At the PBEsol level, NaBiSSe (I4_1md, #109) shows a formation energy of -0.72 eV/atom.
At the PBEsol level, MgPtMnO4 (Imma) (spins ferromagnetic) shows a formation energy of -1.44 eV/atom.
At the PBE level, WCu (R-3m, #166) shows a formation energy of 0.41 eV/atom.
At the RPBE level, ordered HfS1.75Se0.25 (R3m, #160) (remark: doubtful: it includes the strain energy of another functional's geometry) shows a formation energy of -1.45 eV/atom.
According to PW91, Hf2RuTiO8 (C222, #21) (remark: doubtful: it includes the strain energy of another functional's geometry) has a formation energy of -2.77 eV/atom.
At the PBE+D3(BJ) level, Sb2Se2Te (R-3m, #166) shows a formation energy of -0.20 eV/atom.
According to PBEsol, NaAsSeTe (R3m) has a formation energy of -0.44 eV/atom.
At the LDA level, La3RuAl2O9 (Cmmm, #65) (remark: doubtful: it includes the strain energy of another functional's geometry) shows a formation energy of -3.27 eV/atom.
According to PBE, ordered Ba0.5Sr0.5Ni3 (P3m1, #156) has a formation energy of 0.30 eV/atom.
At the SevenNet-l3i5 (machine-learned potential) level, TiNiSn (Amm2) shows a formation energy of -0.21 eV/atom.
At the PBEsol level, BiSb (P2/m, #10) shows a formation energy of 0.01 eV/atom.
According to PBEsol, AgCo3 (Pmmm, #47) has a formation energy of 0.28 eV/atom.
At the PET-OMAD-S (machine-learned potential) level, HfWN2 (P-6m2, #187) shows a formation energy of -1.00 eV/atom.
At the r2SCAN level, AuBiP2O7 (C2, #5) (remark: doubtful: it includes the strain energy of another functional's geometry) shows a formation energy of -1.79 eV/atom.
According to PET-OMat-S (machine-learned potential), TiMoAl4 (Amm2) has a formation energy of -0.30 eV/atom.
According to rSCAN, CdZn2In2O6 (R3m, #160) (remark: doubtful: it includes the strain energy of another functional's geometry) has a formation energy of -1.60 eV/atom.